| Crystal | Space group | Method | Remark | Formation energy [eV/atom] | expt. |
|---|---|---|---|---|---|
| Ga3P2As | Imm2 | GGA-PBE | - | -0.4 | - |
| RbGeCl3 | P21/m | GGA-PBE | doubtful: it includes the strain energy of another functional's geometry | -1.3 | - |
| Y3Sc2InN6 | Cm | MACE-MPA-0 (machine-learned potential) | - | -1.4 | - |
| RbLiO | P63/mmc | r2SCAN+rVV10 | doubtful: it includes the strain energy of another functional's geometry | -1.5 | - |
| CuPt-ordered GaAlAs2 | R3m | r²SCAN | doubtful: it includes the strain energy of another functional's geometry | -0.5 | - |
| LiRuIn2 | Fm-3m | GGA-PBEsol | - | -0.2 | - |
| CdI2-type PtSe2 | - | rev-vdW-DF2 | - | -0.4 | - |
| ordered Sc0.5Al0.5N | I41/amd | LAK | doubtful: it includes the strain energy of another functional's geometry | -1.6 | - |
| rhombohedral LaAlO3 | R-3c | GGA-PBE | - | -3.2 | formation enthalpy -1801.6 kJ/mol, or -3.7345 eV/atom (perovskite, 298 K) |
| Zr3CP | R3c | GGA-PBE | - | -0.8 | - |
| Y3InP2N2 | P4/mmm | SevenNet-0 (machine-learned potential) | - | -1.0 | - |
| SiC3O8 | C2 | MACE-MPA-0 (machine-learned potential) | - | -1.5 | - |